DFT (PBEsol) predicts that the NbMn₄P₂(001) surface (space group P4₂/mnm, tetragonal) (film 3.6 angstroms in thickness) has a calculated band gap Eg of 0.00 eV.